## CaPtP (space group Pmc21), holes
HSE06 with spin–orbit coupling results
Seebeck coefficient at 600 K and a carrier concentration of 1e+19 cm⁻³: -2 μV K⁻¹

## γ-Sr2GeSe4, electron carriers
r²SCAN with spin–orbit coupling results
Seebeck coefficient at 600 K and a carrier concentration of 1e+21 cm⁻³: -25 μV K⁻¹

## rucklidgeite (PbBi2Te4), p-type carriers
HSE06 with spin–orbit coupling results
Seebeck coefficient at 600 K and a carrier concentration of 1e+21 cm⁻³: 73 μV K⁻¹

## Ba3InB9O18 (space group P63/m), electron carriers
HSE06 with spin–orbit coupling results
Seebeck coefficient at 600 K and a carrier concentration of 1e+21 cm⁻³: -23 μV K⁻¹

## CaBi2O4 (space group C2/c), p-type carriers
HSE06 hybrid DFT results
Seebeck coefficient at 600 K and a carrier concentration of 1e+18 cm⁻³: 743 μV K⁻¹
Seebeck coefficient at 600 K and a carrier concentration of 1e+19 cm⁻³: 544 μV K⁻¹
Seebeck coefficient at 600 K and a carrier concentration of 1e+20 cm⁻³: 347 μV K⁻¹
Seebeck coefficient at 600 K and a carrier concentration of 1e+21 cm⁻³: 158 μV K⁻¹

## HfGeTe (space group P4/nmm), electron carriers
HSE06 with spin–orbit coupling results
Seebeck coefficient at 600 K and a carrier concentration of 1e+18 cm⁻³: 2 μV K⁻¹
Seebeck coefficient at 600 K and a carrier concentration of 1e+19 cm⁻³: 2 μV K⁻¹
Seebeck coefficient at 600 K and a carrier concentration of 1e+20 cm⁻³: 2 μV K⁻¹
Seebeck coefficient at 600 K and a carrier concentration of 1e+21 cm⁻³: 5 μV K⁻¹

## Sr2Al6O11 (space group Pnnm), holes
HSE06 with spin–orbit coupling results
remark: The holes are so heavy that they may hop rather than move in bands, which the calculation assumes
Seebeck coefficient at 600 K and a carrier concentration of 1e+18 cm⁻³: 711 μV K⁻¹
Seebeck coefficient at 600 K and a carrier concentration of 1e+19 cm⁻³: 513 μV K⁻¹
Seebeck coefficient at 600 K and a carrier concentration of 1e+20 cm⁻³: 312 μV K⁻¹
Seebeck coefficient at 600 K and a carrier concentration of 1e+21 cm⁻³: 96 μV K⁻¹

## Ge5Te4Se (space group C2/m), holes
r²SCAN with spin–orbit coupling results
remark: The undoped crystal's own electrons and holes change the coefficient by 10 μV/K or more up to 10¹⁸ per cm³ at 300 K, up to 10¹⁹ at 600 K and up to 10²⁰ at 900 K, and the second set's often at heavier doping and lower temperature too. Those values hang on the gap, and on giving electrons and holes the same relaxation time. r2SCAN usually makes a gap too narrow. HSE06 gives these bands a gap of 0.27 eV
Seebeck coefficient at 600 K and a carrier concentration of 1e+20 cm⁻³: 157 μV K⁻¹

## Ruddlesden-Popper Ca4Ti3O10, electron carriers
HSE06 hybrid DFT results
Seebeck coefficient at 600 K and a carrier concentration of 1e+18 cm⁻³: -642 μV K⁻¹
Seebeck coefficient at 600 K and a carrier concentration of 1e+19 cm⁻³: -444 μV K⁻¹
Seebeck coefficient at 600 K and a carrier concentration of 1e+20 cm⁻³: -250 μV K⁻¹
Seebeck coefficient at 600 K and a carrier concentration of 1e+21 cm⁻³: -85 μV K⁻¹

## InS (space group P-6m2), holes
r²SCAN with spin–orbit coupling results
Seebeck coefficient at 600 K and a carrier concentration of 1e+21 cm⁻³: 49 μV K⁻¹

## ThPSe (space group P4/nmm), electrons
r²SCAN with spin–orbit coupling results
remark: The undoped crystal's own electrons and holes change the coefficient by 10 μV/K or more up to 10²¹ per cm³ at 300 K, up to 10²¹ at 600 K and up to 10²¹ at 900 K, and the second set's often at heavier doping and lower temperature too. Those values, of which some even have their sign reversed, hang on the overlap, and on giving electrons and holes the same relaxation time. r2SCAN can close a real gap
Seebeck coefficient at 600 K and a carrier concentration of 1e+18 cm⁻³: 1 μV K⁻¹
Seebeck coefficient at 600 K and a carrier concentration of 1e+19 cm⁻³: 1 μV K⁻¹
Seebeck coefficient at 600 K and a carrier concentration of 1e+20 cm⁻³: 1 μV K⁻¹

## AlSe (space group P63/mmc), holes
HSE06 with spin–orbit coupling results
Seebeck coefficient at 600 K and a carrier concentration of 1e+21 cm⁻³: 59 μV K⁻¹

## K4P3 (space group Cmcm), holes
r²SCAN with spin–orbit coupling results
remark: The undoped crystal's own electrons and holes change the coefficient by 10 μV/K or more up to 10²¹ per cm³ at 300 K, up to 10²¹ at 600 K and up to 10²¹ at 900 K, and the second set's often at heavier doping and lower temperature too. Those values, of which some even have their sign reversed, hang on the overlap, and on giving electrons and holes the same relaxation time. r2SCAN can close a real gap. HSE06 gives these bands no gap
Seebeck coefficient at 600 K and a carrier concentration of 1e+18 cm⁻³: 3 μV K⁻¹
Seebeck coefficient at 600 K and a carrier concentration of 1e+19 cm⁻³: 3 μV K⁻¹

## Ba5Nb2O10 (space group Cmc21), p-type carriers
HSE06 with spin–orbit coupling results
remark: The holes are so heavy that they may hop rather than move in bands, which the calculation assumes
Seebeck coefficient at 600 K and a carrier concentration of 1e+18 cm⁻³: 849 μV K⁻¹
Seebeck coefficient at 600 K and a carrier concentration of 1e+19 cm⁻³: 650 μV K⁻¹
Seebeck coefficient at 600 K and a carrier concentration of 1e+20 cm⁻³: 452 μV K⁻¹
Seebeck coefficient at 600 K and a carrier concentration of 1e+21 cm⁻³: 256 μV K⁻¹

## SrPd3O4 (space group Pm-3n), p-type carriers
HSE06 with spin–orbit coupling results
Seebeck coefficient at 600 K and a carrier concentration of 1e+18 cm⁻³: -67 μV K⁻¹
Seebeck coefficient at 600 K and a carrier concentration of 1e+19 cm⁻³: 171 μV K⁻¹
Seebeck coefficient at 600 K and a carrier concentration of 1e+20 cm⁻³: 312 μV K⁻¹
Seebeck coefficient at 600 K and a carrier concentration of 1e+21 cm⁻³: 169 μV K⁻¹

## monoclinic NiP2 (space group C2/c), p-type carriers
HSE06 with spin–orbit coupling results
Seebeck coefficient at 600 K and a carrier concentration of 1e+18 cm⁻³: 603 μV K⁻¹
Seebeck coefficient at 600 K and a carrier concentration of 1e+19 cm⁻³: 407 μV K⁻¹
Seebeck coefficient at 600 K and a carrier concentration of 1e+20 cm⁻³: 230 μV K⁻¹
Seebeck coefficient at 600 K and a carrier concentration of 1e+21 cm⁻³: 118 μV K⁻¹

## Sr2SnO4 (space group Cmce), p-type carriers
HSE06 with spin–orbit coupling results
Seebeck coefficient at 600 K and a carrier concentration of 1e+18 cm⁻³: 840 μV K⁻¹
Seebeck coefficient at 600 K and a carrier concentration of 1e+19 cm⁻³: 642 μV K⁻¹
Seebeck coefficient at 600 K and a carrier concentration of 1e+20 cm⁻³: 444 μV K⁻¹
Seebeck coefficient at 600 K and a carrier concentration of 1e+21 cm⁻³: 251 μV K⁻¹

## SiC (space group P63mc), holes
HSE06 with spin–orbit coupling results
Seebeck coefficient at 600 K and a carrier concentration of 1e+18 cm⁻³: 686 μV K⁻¹
Seebeck coefficient at 600 K and a carrier concentration of 1e+19 cm⁻³: 488 μV K⁻¹
Seebeck coefficient at 600 K and a carrier concentration of 1e+20 cm⁻³: 292 μV K⁻¹
Seebeck coefficient at 600 K and a carrier concentration of 1e+21 cm⁻³: 119 μV K⁻¹

## GeAs4Te7 (space group P-3m1), p-type carriers
r²SCAN with spin–orbit coupling results
remark: The undoped crystal's own electrons and holes change the coefficient by 10 μV/K or more up to 10¹⁸ per cm³ at 300 K, up to 10¹⁹ at 600 K and up to 10²⁰ at 900 K, and the second set's often at heavier doping and lower temperature too. Those values, of which some even have their sign reversed, hang on the gap, and on giving electrons and holes the same relaxation time. r2SCAN usually makes a gap too narrow
Seebeck coefficient at 600 K and a carrier concentration of 1e+18 cm⁻³: 48 μV K⁻¹

## Pb5Zr2Ti3O15 (space group Pmm2), electron carriers
r²SCAN with spin–orbit coupling results
Seebeck coefficient at 600 K and a carrier concentration of 1e+18 cm⁻³: -702 μV K⁻¹
Seebeck coefficient at 600 K and a carrier concentration of 1e+19 cm⁻³: -503 μV K⁻¹
Seebeck coefficient at 600 K and a carrier concentration of 1e+20 cm⁻³: -304 μV K⁻¹
Seebeck coefficient at 600 K and a carrier concentration of 1e+21 cm⁻³: -99 μV K⁻¹

## Cu2HgGeTe2S2 (space group Fmm2), p-type carriers
HSE06 with spin–orbit coupling results
Seebeck coefficient at 600 K and a carrier concentration of 1e+18 cm⁻³: 296 μV K⁻¹
Seebeck coefficient at 600 K and a carrier concentration of 1e+19 cm⁻³: 380 μV K⁻¹
Seebeck coefficient at 600 K and a carrier concentration of 1e+20 cm⁻³: 223 μV K⁻¹
Seebeck coefficient at 600 K and a carrier concentration of 1e+21 cm⁻³: 110 μV K⁻¹

## BiN2F5 (space group Immm), p-type carriers
HSE06 with spin–orbit coupling results
remark: The holes are so heavy that they may hop rather than move in bands, which the calculation assumes
Seebeck coefficient at 600 K and a carrier concentration of 1e+18 cm⁻³: 877 μV K⁻¹
Seebeck coefficient at 600 K and a carrier concentration of 1e+19 cm⁻³: 678 μV K⁻¹
Seebeck coefficient at 600 K and a carrier concentration of 1e+20 cm⁻³: 480 μV K⁻¹
Seebeck coefficient at 600 K and a carrier concentration of 1e+21 cm⁻³: 280 μV K⁻¹

## Ta2NiSe7 (space group C2/m), electrons
r²SCAN with spin–orbit coupling results
remark: The undoped crystal's own electrons and holes change the coefficient by 10 μV/K or more up to 10²⁰ per cm³ at 300 K, up to 10²⁰ at 600 K and up to 10²¹ at 900 K, and the second set's often at heavier doping and lower temperature too. Those values, of which some even have their sign reversed, hang on the overlap, and on giving electrons and holes the same relaxation time. r2SCAN can close a real gap. HSE06 gives these bands no gap
Seebeck coefficient at 600 K and a carrier concentration of 1e+18 cm⁻³: 2 μV K⁻¹
Seebeck coefficient at 600 K and a carrier concentration of 1e+19 cm⁻³: 2 μV K⁻¹
Seebeck coefficient at 600 K and a carrier concentration of 1e+20 cm⁻³: -2 μV K⁻¹

## AgCu2VSe4 (space group P-42m), electron carriers
HSE06 with spin–orbit coupling results
Seebeck coefficient at 600 K and a carrier concentration of 1e+18 cm⁻³: -782 μV K⁻¹
Seebeck coefficient at 600 K and a carrier concentration of 1e+19 cm⁻³: -584 μV K⁻¹
Seebeck coefficient at 600 K and a carrier concentration of 1e+20 cm⁻³: -388 μV K⁻¹
Seebeck coefficient at 600 K and a carrier concentration of 1e+21 cm⁻³: -202 μV K⁻¹